Simulation summary

## La4O4SSe2 (Amm2, orthorhombic)
r²SCAN results
largest longitudinal piezoelectric stress constant: 0.94 C/m2
maximum d33 over all directions: 29.0 pC/N
largest piezoelectric shear constant d: 73.6 pC/N
hydrostatic piezoelectric strain coefficient (magnitude): 1.0 pC/N
longitudinal piezoelectric g constant maximised over direction: 98.4 mV m/N
maximum thickness-mode electromechanical coupling coefficient k_t²: 3.0 %

## Zn4B6O12Se (I-43m)
r²SCAN results
average phonon frequency of the Zn atoms: 193 1/cm
average phonon frequency of the B atoms: 829 1/cm
average phonon frequency of the O atoms: 588 1/cm
average phonon frequency of the Se atoms: 183 1/cm